Calculated properties

| formula | symmetry | case | theory | remark | result | measured |
|---|---|---|---|---|---|---|
| Zn3BeS4 | Pmn21 | (100) surface | r²SCAN+rVV10 | - | surface formation energy 0.7 J/m^2 | - |
| Bi2O5 | C2/c | - | HSE06 with spin-orbit coupling | - | HSE06 direct–fundamental gap difference including SOC 0.03 eV; HSE06 energy gap without minus with spin-orbit interaction -0.03 eV | - |
| BiLaO4(11-1) surface | P2/c, #13 | - | r²SCAN | - | ionization energy 6.8 eV | - |
| MgO4Sc2(100) surface | Fd-3m, #227 | - | G0W0 from r²SCAN, with the vacuum from r²SCAN | - | ionisation energy of the most stable surface (G₀W₀) 7.37 eV; one-shot GW electron affinity at the most stable facet 0.57 eV | - |
| AlIrMo2O12Y2 | P2_1, #4 | - | r²SCAN | - | modulus of rigidity 90 GPa; elastic modulus 233 GPa | - |
| Ca2Co2Re2Si4Y | I-4m2, #119 | - | r²SCAN, with faces that a learned potential relaxed and DFT didn't | - | formation energy of a 5 nm nanoparticle from MLIP-relaxed slabs (no DFT relaxation) -0.265 eV/atom | - |
| HfO2 | P4_2/nmc, #137 | - | r²SCAN | - | calculated electronic band gap 5.3 eV | HfO2 (monoclinic, P21/c): band gap 5.7 eV |
| Rb2Te2Zn | P4_2/mcm, #132 | - | r²SCAN+rVV10 | - | density ρ 4.33 g/cm3; decomposition energy (negative if stable) 34 meV/atom; cohesive energy (E_coh) 2.67 eV/atom | - |
| O2PTh2(01-12) surface | P-3m1, #164 | - | r²SCAN | - | surface formation energy 1.0 J/m^2 | - |
| tetragonal BCr(112) surface | I4_1/amd, #141 | - | r²SCAN | - | work function 5.1 eV | BCr (Cmcm): work function 3.03 eV (298 K) |
| AsN35Sb4 | P1, #1 | spin-unpolarized | r²SCAN+rVV10 | - | density ρ 2.95 g/cm3; cohesive energy (E_coh) 3.95 eV/atom | - |
| Ni3O4 | Cmmm, #65 | - | r²SCAN | - | ΔHf -1.1 eV/atom | - |
| Ca6MgO7 | R-3m | - | r²SCAN | - | calculated Eg^dir 4.70 eV | - |
| AlSb | Pbam | - | HSE | - | calculated Eg^dir 1.63 eV; calculated band gap with SOC 1.36 eV | AlSb (F-43m): smallest direct gap 2.22 eV (300 K); AlSb (zincblende, F-43m): band gap 1.63 eV |
| VW11Pb | I4/mmm | - | r²SCAN | - | magnetic moment per atom 0.0 μ_B/atom | - |
| MnNiSn(001) surface | Cmcm, #63 | - | r²SCAN | on (001), with the saddle 0.47 eV below the gas | Ea(H2S(g) dissociative adsorption, r2SCAN) 0.00 eV | - |